compound, symmetry, method, result
Na3Pu2SbTe6, "C2/m, no. 12", r2SCAN+rVV10, "hole effective mass along a 22 m_0; m*h,b 24 m_0"
Cd2MnPuO6, R-3, r2SCAN+U, ab-plane hole mass 1.2 m_0; effective hole mass along the crystallographic c axis 1.9 m_0
Cs2KNbTe4, "I-42m, no. 121", r2SCAN+rVV10, ab-plane hole mass 0.91 m_0; effective hole mass along the crystallographic c axis 1.4 m_0
Cs2AcBiS4, "P2/m, no. 10", r2SCAN+rVV10, "hole effective mass along a 0.41 m_0; out-of-plane hole effective mass (⊥ ab) 2.0 m_0; m*h,b 2.4 m_0"
K2NaScBr6, "P2_1/c, no. 14", r2SCAN+rVV10, "mh at 9° to [001] 8.3 m_0; m*h,b 15 m_0; hole effective mass at 9° from the normal to the bc plane 15 m_0"
Na8CmSi6O18, "R-3m, no. 166", DFT (r2SCAN), ab-plane hole mass 4.9 m_0; effective hole mass along the crystallographic c axis 25 m_0
Sr2CoScO5, P21, r2SCAN+U, "hole effective mass at 11° from the normal to the bc plane 6.4 m_0; mh at 11° to [001] 11 m_0; m*h,b 20 m_0"
francisite-type YCu3O2(SeO3)2Cl, -, DFT (r2SCAN), "m*h,b 1.0 m_0; hole effective mass along a 2.6 m_0; effective hole mass along the crystallographic c axis 12 m_0"
SrLaAuTe2Se, Cmcm, r2SCAN+rVV10, "hole effective mass along a 0.49 m_0; m*h,b 0.72 m_0; effective hole mass along the crystallographic c axis 1.1 m_0"
Rb3PdH5, "P4/mbm, no. 127", DFT (r2SCAN), ab-plane hole mass 1.2 m_0; effective hole mass along the crystallographic c axis 1.2 m_0
chalcopyrite AgGaSe2, I-42d, DFT (r2SCAN), ab-plane hole mass 0.88 m_0; effective hole mass along the crystallographic c axis 0.35 m_0
CsKAgBr3, "P2_1/m, no. 11", r2SCAN+rVV10, "m*h,b 2.2 m_0; hole eff. mass (2° from [101]) 4.1 m_0"
Cs5AuO2(CO3), "Pmm2, no. 25", r2SCAN+rVV10, "hole effective mass along a 0.79 m_0; m*h,b 16 m_0; effective hole mass along the crystallographic c axis 26 m_0"
Mg2Al4Si5O18, "P1, no. 1", DFT (r2SCAN), hole effective mass along a 2.2 m_0; effective hole mass mh parallel to [01−1] 11 m_0
K2La4Cu4S9, "C2/m, no. 12", DFT (r2SCAN), "m*h,b 0.58 m_0; hole band mass in a direction inclined at 3° to [100] 1.4 m_0; hole eff. mass (3° from ab-plane normal) 12 m_0"
C18H28CoN6O12, "P-1, no. 2", r2SCAN+rVV10, effective hole mass mh parallel to [1−10] 24 m_0
Rb2MgMnCl6, "R-3m, no. 166", r2SCAN+U+rVV10, ab-plane hole mass 2.5 m_0
AcHBrCl, "R3m, no. 160", r2SCAN+rVV10, ab-plane hole mass 2.7 m_0; effective hole mass along the crystallographic c axis 4.0 m_0
La2ZnO4, "C2/m, no. 12", DFT (r2SCAN), "hole effective mass along a 2.1 m_0; m*h,b 3.5 m_0; out-of-plane hole effective mass (⊥ ab) 4.8 m_0"
kotoite-type magnesium orthoborate, -, DFT (r2SCAN), "hole effective mass along a 2.2 m_0; effective hole mass along the crystallographic c axis 8.9 m_0; m*h,b 16 m_0"
ordered Cs0.4K0.6H, "C2/m, no. 12", r2SCAN+rVV10, "hole eff. mass (10° from ab-plane normal) 1.0 m_0; hole band mass in a direction inclined at 10° to [100] 2.2 m_0; m*h,b 4.2 m_0"
NaH2SeI, "Pmma, no. 51", r2SCAN+rVV10, "effective hole mass along the crystallographic c axis 0.61 m_0; m*h,b 1.6 m_0; hole effective mass along a 2.9 m_0"
Ca2BiFeO6, "C2/m, no. 12", r2SCAN+U, "hole effective mass at 4° from the normal to the bc plane 0.72 m_0; m*h,b 1.5 m_0; mh at 4° to [001] 1.5 m_0"
CuSnSbO6, "P4_2nm, no. 102", DFT (r2SCAN), ab-plane hole mass 1.6 m_0; effective hole mass along the crystallographic c axis 1.9 m_0